Calculated properties

two-atom system of uncharged Nb and Cd in free space, lowest electronic state found, classical scattering by the repulsive part of the potential, by centre-of-mass energy by scalar-relativistic r²SCAN (remark: not checked against measurements) => transport cross-section σtr at E = 100 eV 5.07 Å², transport cross-section σtr at E = 300 eV 3.19 Å², transport cross-section σtr at E = 1000 eV 1.82 Å², transport cross-section σtr at E = 3000 eV 0.983 Å²
reaction HCl* → Cl* + H* on Si-terminated C54-TiSi2(111) precovered with 8.8 Si per nm², 1.36 nm² cell by RPBE//rev-vdW-DF2 (remark: not checked against measurements) => ΔE of reaction with adsorbates at infinite separation -0.89 eV
initially bare Si(100), with buckled dimers (p(2×2)), then modified (added F: 1.7 per nm²), recoil ejection of SiF from the surface, kick along the outward normal to the group SiF as a whole, which has 3 Si-Si bonds to the surface and whose Si lies 1.51 Å below the highest atom, 1.18 nm² cell at 0 K by PBEsol on r²SCAN geometries (remark: the same calculation in r2SCAN missed its lab check on differences between elements' cohesive energies) => unrelaxed binding energy of SiF (cost of removal as a neutral unit, all atoms fixed) 5.85 eV
the fourth transition state in the aqueous cleavage of the Si-O bond of Si(OH)3-OSiH3 (a cluster model of SiO2) by water (helped by H3PO4), 3 further explicit waters, etchant at 1 mol/L, associative path; at this point: Si-O breaks by ωB97M-V/SMD//B3LYP-D4 => WBI of the Si–O bond to the leaving group 0.21, IAO charge on the central Si atom 1.90 e, IAO charge q(O) of the leaving atom -0.86 e
the reaction H2* + F* → HF* + H* on Al/Rh-terminated RhAl(110) by RPBE//rev-vdW-DF2 => ΔE‡ from the separately adsorbed reactants 0.64 eV
amorphous In2O3, O atom (neighbours In at 2.09 Å (which has 6 O), In at 2.15 Å (5 O), In at 2.17 Å (5 O), In at 2.22 Å (6 O)), defect-free, quenched sample 4, 1 eV broadening, energy scale calibrated to ZnO's measured peak by r²SCAN with half a core hole (remark: not checked against measurements; a learned potential made the glass) => cross section at the 1st of 4 maxima in the O K-edge NEXAFS spectrum 0.79 Mb, O K-edge XANES peak height (absolute cross section, 2nd of 4 peaks) 0.84 Mb, O K-edge XANES peak cross-section (peak 3 of 4) 1.06 Mb, O K-edge absorption cross section at the 4th of 4 peaks 0.84 Mb
amorphous oxide of In and Ga in the atomic ratio 1:2, In atom (with a share of the trapped electrons; neighbours O at 2.20, 2.20, 2.22 and 2.40 Å; nearest metal Ga at 2.91 Å; 1.76 Å from the defect) at an O vacancy (charge 0; the missing O was bonded to 1 In and 3 Ga; nearest metals In at 1.8 Å, Ga at 1.9 Å, Ga at 2.3 Å, Ga at 2.3 Å and Ga at 3.2 Å) by LAK on r²SCAN geometries (remark: such values missed their lab check, which had only other elements; a learned potential made the glass) => ¹¹⁵In quadrupolar coupling constant C_Q 359 MHz, asymmetry parameter η of the electric field gradient tensor 0.83
zinc blende GeSi (F-43m), I substitutional on Ge (IGe) by G0W0 from r²SCAN + r²SCAN relaxation energies (remark: a charge may not be stable; not converged with the cell's size; not checked against measurements) => (+/0) level relative to the valence band maximum 0.94 eV, (0/−) level relative to the valence band maximum 1.12 eV
rock salt MgO, Fᵢ diffusion, path: the lowest for long-range travel, charge +1 by HSE06 hybrid DFT (remark: not checked against measurements) => lowest principal value of the elastic dipole difference, saddle point minus orientation-averaged ground state (positive = expansive) -6.7 eV, middle principal value of the elastic dipole difference between the transition state and the orientational average of the ground state, positive for expansion 1.0 eV, largest principal value of the saddle-point elastic dipole tensor relative to the orientationally averaged ground-state dipole tensor (positive for lattice expansion) 8.6 eV
AlN(0001) (0.75 ML OH + 0.25 ML H₂O, occupying all Al top sites), etch step *Al + *OH + HF(g) → *Al-F + H2O(g) (HF turning OH into H2O), 1.00 nm² cell by HSE06-D3(BJ)//r²SCAN+rVV10 (remark: not checked against measurements; other bonds change too; the polar slab has an unscreened field; the surface is metastable, as it has a lower form) => reaction barrier with respect to the adsorbed reactant 0.61 eV
m-ZrO₂ (space group P21/c) with substitutional Y at 6.25% of cation sites and F at 3.12% of anion sites, stress-free, one quasi-random Zr30Y2O62F2 cell by r²SCAN+rVV10 => mean BEC of Y 3.94 e, mean BEC of Zr 5.27 e, mean BEC of O -2.63 e, mean BEC of F -1.53 e
gas-phase ion-pair formation e⁻ + HfCl2(OMe) → HfCl(OMe)⁺ + Cl⁻ + e⁻ by B2GP-PLYP-D3(BJ)//ωB97X-D3(BJ) (remark: not checked against measurements) => thermochemical threshold Eth(0 K) 8.41 eV